Simulation summary

When a (10-10)-oriented AlPd$_2$Sr surface [P6$_3$/mmc] (7.5 Å film) is calculated with DFT (PBEsol), the density of states within about 0.2 eV of the Fermi level is 0.496 states/eV per atom.

When a (001)-oriented PdSe$_2$ surface [Pa-3] (6.2 Å film) is calculated with DFT (PBEsol) (remark: doubtful), the density of states within about 0.2 eV of the Fermi level is 0.283 states/eV per atom.

When a (100)-oriented film of IrRuBaAs$_2$ (about 8 Å thick) is calculated with DFT-LDA, the density of states within about 0.2 eV of the Fermi level is 0.645 states/eV per atom.

When a (100)-oriented CoTiGe surface [Pnma] (9.2 Å film) is calculated with r2SCAN+rVV10, the density of states within about 0.2 eV of the Fermi level is 0.401 states/eV per atom.

When the (110) surface of Ti2CrAg [P4/mmm] (4.3 Å film) is calculated with MS0, the density of states within about 0.2 eV of the Fermi level is 1.105 states/eV per atom.

When GaZnSc$_2$ [Fm-3m] is calculated with WC, the density of states within about 0.2 eV of the Fermi level is 0.682 states/eV per atom and the mean Fermi velocity is 3.064 10⁵ m/s.

When Sc5As4S [I4/m] is calculated with r2SCAN+SOC, the density of states within about 0.2 eV of the Fermi level is 0.205 states/eV per atom.

When a (11-20)-oriented IrZrAs surface [P-6m2] (4.3 Å film) is calculated with DFT (PBEsol), the density of states within about 0.2 eV of the Fermi level is 0.633 states/eV per atom.

When a (10-10)-oriented Au$_6$Sr$_2$Ba surface [P6/mmm] (14.2 Å film) is calculated with DFT (r2SCAN) (remark: doubtful), the density of states within about 0.2 eV of the Fermi level is 0.257 states/eV per atom.

When a (11-20)-oriented Zr$_4$CN$_3$ surface [P-3m1] (4.8 Å film) is calculated with HISS, the density of states within about 0.2 eV of the Fermi level is 0.540 states/eV per atom.

We ran r2SCAN+D4 on AlZnCa [Imm2] and found that its density of states within about 0.2 eV of the Fermi level is 0.380 states/eV per atom.

We ran DFT (r2SCAN) on a (110)-oriented ordered SrMg$_{0.5}$Zn$_{0.5}$ surface [P4/mmm] (8.2 Å film) (remark: doubtful) and found that its density of states within about 0.2 eV of the Fermi level is 0.959 states/eV per atom.

We ran optB88-vdW on the (010) surface of NbV2C [Cmcm] (13.2 Å film) and found that its density of states within about 0.2 eV of the Fermi level is 0.744 states/eV per atom.

We ran DFT (r2SCAN) on a (10-11)-oriented AlB2-type YB$_2$ surface [P6/mmm] (6.8 Å film) and found that its density of states within about 0.2 eV of the Fermi level is 0.388 states/eV per atom.

We ran rev-vdW-DF2 on Mo$_5$W$_4$Zr [P4/mmm] and found that its density of states within about 0.2 eV of the Fermi level is 0.592 states/eV per atom.

When a (110)-oriented AlMoNbTi surface [P4mm] (6.9 Å film) is calculated with hybrid DFT (HSE06), the density of states within about 0.2 eV of the Fermi level is 0.558 states/eV per atom.

We ran DFT-LDA on a (100) film of BaCaZn (about 14 Å thick (on the ordered crystal's own axes), with Sr for the outermost Ca) and found that its density of states within about 0.2 eV of the Fermi level is 0.875 states/eV per atom.

When a (110)-oriented Sc$_2$SbTe surface [P4/mmm] (14.5 Å film) is calculated with DFT (PBEsol), the density of states within about 0.2 eV of the Fermi level is 0.516 states/eV per atom.

When a (110)-oriented Al$_2$Ni$_2$PtRu surface [P4mm] (7.9 Å film) is calculated with DFT-LDA, the density of states within about 0.2 eV of the Fermi level is 0.763 states/eV per atom.

We ran N12 on the (101) surface of PtAuSn4 [P4/mmm] (11.4 Å film) (remark: doubtful) and found that its density of states within about 0.2 eV of the Fermi level is 0.470 states/eV per atom.

When RhIr$_4$ [R-3m] is calculated with DFT (r2SCAN), the density of states within about 0.2 eV of the Fermi level is 0.958 states/eV per atom.

When a (001)-oriented YMgGe surface [I4/mmm] (22.7 Å film) is calculated with DFT (PBEsol), the density of states within about 0.2 eV of the Fermi level is 0.283 states/eV per atom.

When a (100)-oriented Ga$_2$AgLa$_2$ surface [P4/mbm] (10.6 Å film) is calculated with DFT (PBEsol), the density of states within about 0.2 eV of the Fermi level is 0.924 states/eV per atom.

We ran DFT (r2SCAN) on PbYb [P4/mmm] (remark: doubtful) and found that its density of states within about 0.2 eV of the Fermi level is 1.105 states/eV per atom and its mean Fermi velocity is 3.614 10⁵ m/s.